Simulation summary

| formula | space group | system | method | remark | result | lab value |
|---|---|---|---|---|---|---|
| zinc-blende GaN | F-43m | (110) surface, 6.4 Å film | HSE06@PBE | - | computed band gap 2.63 eV | bulk GaN (zincblende, F-43m): band gap 3.3 eV (0 K) |
| LiMg2Pt | Fm-3m, No. 225 | - | DFT-PBEsol | - | mean density of states in a window of roughly ±0.4 eV centred on E_F 0.342 states/eV per atom | - |
| SbAs | R3m, No. 160 | (11-20) facet, 10.1 Å thick film | AM05 | - | surface energy σ 0.47 J m-2 | - |
| ScIn2Al3N6 | Cm, No. 8 | - | rev-vdW-DF2 | - | electron effective mass m* 0.24 m_e | - |
| chalcopyrite CdGeAs2 | I-42d, No. 122 | (110) facet, 16.8 Å thick film | DFT-PBEsol | - | EA 4.43 eV | - |
| ordered Sn0.25Ge0.125Si0.625 | R3m, No. 160 | - | DFT-PBE | - | elastic constant C33 144.4 GPa; elastic constant C44 42.02 GPa; Poisson's ratio ν_H in the Hill approximation 0.209; empirically estimated Vickers hardness 7.000 GPa | - |
| FeCo2Ni | P4/mmm, No. 123 | (110) facet, 6.9 Å thick film | DFT-PBEsol | - | mean density of states in a window of roughly ±0.2 eV centred on E_F 1.184 states/eV per atom; near-E_F spin polarization -73.70 %; maximum local spin moment 2.896 μ_B | - |
| PtCu5 | C2/m | (100) surface, 12.9 Å film | DFT-r2SCAN | - | surface energy σ 1.54 J m-2 | - |
| Hf12CoAgBi4 | P-62m, No. 189 | - | MS2 | - | mean density of states in a window of roughly ±0.4 eV centred on E_F 0.580 states/eV per atom | - |
| WMo2Si6 | C222, No. 21 | - | PET-OMat-S+D3(BJ) (machine-learned potential) | - | bulk modulus K 223 GPa | - |
| ordered In0.5Al0.5N | P3m1, No. 156 | - | DFT-PBE | - | lattice parameter a 3.336 angstrom; c 5.494 angstrom; crystal density 5.324 g/cm3; ⟨d_NN⟩ 1.969 angstrom; shortest interatomic distance d_min 1.881 angstrom | - |
| ordered Mg0.5Zn0.5O | P3m1, No. 156 | (11-20) facet, 4.9 Å thick film | PBE0@PBE | - | IP 7.53 eV | - |
| SnGeSiN4 | Pm, No. 6 | neutral Sn antisite on the Ge site (site 1 of 2), supercell size: 28 atoms | PBE+D3 | - | computed largest gap near E_F 1.408 eV; computed ε(lowest unoccupied) − ε(highest occupied) 1.408 eV | - |
| SnSeO4 | Pnma, No. 62 | Fe dopant on a Sn site, sublattice concentration 1/4 | DFT-PBEsol | - | total magnetic moment per cell 4 μ_B; maximum local spin moment 3.142 μ_B | - |
| RhTaO4 | I41md, No. 109 | (110) facet, 7.1 Å thick film | revTPSS | doubtful: it includes the strain energy of another functional's geometry | surface energy σ 1.39 J m-2 | - |
| Ru2RhNiAl4 | R-3m | neutral Ni vacancy, 32-atom cell | DFT-PBE | - | average outward movement of the atoms coordinating the defect site -0.048 angstrom; largest host-atom relaxation distance 0.051 angstrom | - |
| TiP-type ZrAs | - | neutral missing As atom (site 1 of 2), 32-atom supercell, Zr-rich conditions | DFT-PBE | - | ΔE_f 1.28 eV | - |
| NbW2 | I4/mmm, No. 139 | (001) facet, 4.8 Å thick film | DFT-PBEsol | doubtful: it includes the strain energy of another functional's geometry | surface energy σ 4.45 J m-2 | - |
| HfIn | Pnma, No. 62 | (010) facet, 4.1 Å thick film | DFT-PBEsol | - | surface energy σ 1.39 J m-2 | - |
| B2 CoAl | - | (110) facet, 6.0 Å thick film | MACE-MPA-0 (machine-learned potential) | - | surface energy σ 2.09 J m-2 | - |
| Al2GaP2As | P3m1, No. 156 | (11-20) facet, 5.9 Å thick film | PBE0@PBE | - | computed minimum direct band gap 1.843 eV | - |
| Fe3CoPdNi | Amm2, No. 38 | (010) facet, 5.6 Å thick film | r2SCAN+rVV10 | - | mean density of states in a window of roughly ±0.2 eV centred on E_F 0.818 states/eV per atom; near-E_F spin polarization -64.03 %; maximum local spin moment 3.288 μ_B | - |
| ordered NiGe0.5Si0.5 | P21/m, No. 11 | - | DFT (LDA) | - | mean density of states in a window of roughly ±0.4 eV centred on E_F 0.287 states/eV per atom | - |
| Mg3Au | P63/mmc | (0001) surface, 17.2 Å film | LDA+SOC | doubtful: it includes the strain energy of another functional's geometry | surface energy σ 1.01 J m-2 | - |
| NaY2CuS4 | Cmcm, No. 63 | As dopant on a S site (next to 2 Cu), doped with 6.25% arsenic | r2SCAN+rVV10 | doubtful | total magnetic moment per cell 0.279 μ_B; maximum local spin moment 0.046 μ_B | - |
| SiC3 | Cc, No. 9 | - | DFT (LDA) | - | volume 7.2 Å³ per atom | - |
| AuScSSe | P3m1, No. 156 | two-dimensional (2D) nanosheet, layer count 1 | vdW-DF-cx | doubtful | IP 5.09 eV | - |
| FeSe | P4/nmm, No. 129 | two-dimensional (2D) nanosheet, 2 ML | DFT-PBE | doubtful | mean density of states in a window of roughly ±0.2 eV centred on E_F 0.736 states/eV per atom | - |
| ordered MoS1.5Te0.5 | Cm, No. 8 | two-dimensional (2D) nanosheet, layer count 1 | rev-vdW-DF2 | - | computed band gap 1.30 eV | - |
| NbPBr | P-6m2, No. 187 | neutral P antisite on the Nb site (next to 6 P), 24-atom supercell at -0.75% (0001) epitaxial strain | PBE+D3(BJ) | - | average outward movement of the atoms coordinating the defect site 0.514 angstrom; largest host-atom relaxation distance 0.542 angstrom | - |
| FeNiB2 | Amm2, No. 38 | (010) facet, 7.0 Å thick film | BLYP | - | mean density of states in a window of roughly ±0.2 eV centred on E_F 0.604 states/eV per atom; near-E_F spin polarization -19.90 %; maximum local spin moment 1.801 μ_B | - |
| MgCdZn2O4 | Cm | (010) surface, 6.8 Å film | HSE06@PBE | - | IP 7.23 eV | - |